First-principles data

## InPtCa2 (P4/mmm, tetragonal)
r²SCAN results
imaginary dielectric function ε_2 (interband only) at 3 eV: 4.7
imaginary dielectric function ε_2 (interband only) at 5 eV: 3.7

## SnPtCoO6 (P42nm, tetragonal)
r²SCAN+U results
highest spin moment in any atom-centred sphere: 2.99 μ_B
relative energy of the lowest-lying non-altermagnetic spin structure (lowest altermagnet taken as zero): -21 meV per magnetic atom

## ordered Cs0.5K0.5GaH4 (R-3, rhombohedral)
r²SCAN results
5p-projected electron count per Cs site in the occupied bands: 6.0
occupied Cs 5p band center relative to the valence band maximum: -6.27 eV
3p-projected electron count per K site in the occupied bands: 6.0
occupied K 3p band center relative to the valence band maximum: -11.75 eV
4s-projected electron count per Ga site in the occupied bands: 0.9
occupied Ga 4s band center relative to the valence band maximum: -5.00 eV

## ordered Ba0.5Ca0.5GaAl (P-3m1, trigonal)
r²SCAN results
closest Ga–Al contact distance: 2.54 Å
closest Ca–Ga contact distance: 3.31 Å
closest Ba–Al contact distance: 3.64 Å

## Pd6GeSi2 (P-62m, hexagonal)
r²SCAN results
closest Pd–Si contact distance: 2.39 Å
closest Pd–Ge contact distance: 2.51 Å

## AuAgPd6 (P4/mmm, tetragonal)
r²SCAN results
bulk elastic modulus: 166 GPa

## SnRh4ZrMg2 (P4/mmm, tetragonal), 119Sn Mössbauer spectroscopy
r²SCAN results
tin isomer shift referenced to SnO2 or CaSnO3: 1.24 mm/s
QS(Sn): 0.00 mm/s

## ScGdCs2Se4 (P-3m1, trigonal)
r²SCAN+rVV10 results
atomic volume: 30.6 A^3/atom

## ScYSb (P4/nmm, tetragonal)
r²SCAN results
bulk elastic modulus: 73 GPa

## Er2Ru2O7 (Fd-3m)
r²SCAN results
separation of the two highest valence bands in the VBM spin channel: 0.02 eV

## VAlNaF6 (P-31c, trigonal)
r²SCAN+U shifted to the HSE06 gap results
optical absorption edge at 1 μm⁻¹ (direct transitions only): 5.99 eV
calculated offset of the absorption onset above the band gap: 1.68 eV
optical absorption edge at 10 μm⁻¹ (direct transitions only): 9.83 eV
direct absorption coefficient at 589 nm: 0.00 per μm
ideal PCE at 0.5 μm absorber thickness (direct transitions only): 0.0 %

## K3ZnMn2F9 (P-3m1)
r²SCAN+U results
m_n* parallel to the (001) plane: 0.51 m_0
m_e* along c: 0.53 m_0

## VRu2Rh5 (Fmm2)
r²SCAN results
formation energy from the elements: -0.17 eV atom⁻¹

## Mn9P8O32 (P-1, triclinic)
r²SCAN+U results
closest P–O contact distance: 1.49 Å
closest Mn–O contact distance: 1.83 Å

## PtCs2TeO6 (P-3m1, trigonal)
r²SCAN results
calculated minimum direct band gap with spin-orbit coupling: 3.22 eV

## Sn4Ti6Gd (R-3m, rhombohedral)
r²SCAN results
atomic volume: 20.3 A^3/atom

## NpInRb2Br6 (P21/c, monoclinic)
r²SCAN+rVV10 results
closest Np–Br contact distance: 2.88 Å
closest In–Br contact distance: 3.18 Å
closest Rb–Br contact distance: 3.39 Å

## Fe2Ho2Si2C (C2/m, monoclinic)
r²SCAN results
formation energy from the elements: -0.64 eV atom⁻¹

## beta-Sr2GeN2
HSE results
calculated electronic band gap: 0.00 eV

## Y5PtIn2 (Pbam)
r²SCAN results
spectral width of the indefinite-permittivity range: 0.00 eV
mean imaginary part of the interband dielectric function from 800 to 2500 nm: 35

## Rh5MgSc2B2 (P4/mbm, tetragonal)
r²SCAN results
average volume of scandium atoms by Bader partitioning: 10.0 Å^3
average volume of magnesium atoms by Bader partitioning: 5.1 Å^3
average volume of rhodium atoms by Bader partitioning: 18.9 Å^3
average volume of boron atoms by Bader partitioning: 7.4 Å^3

## Cu12Pd3Rh (P4/mmm, tetragonal)
r²SCAN results
zz component of the Rh electric-field-gradient tensor in its principal axis system: -2.24 ×10²¹ V/m²
EFG asymmetry (Rh): 0.00

## ordered ZnIn0.5Ga0.5Cl3 (C2/c, monoclinic)
r²SCAN+rVV10 results
atomic volume: 24.8 A^3/atom

## Tl2K3S4 (C2/c, monoclinic)
r²SCAN+rVV10 results
atomic volume: 30.3 A^3/atom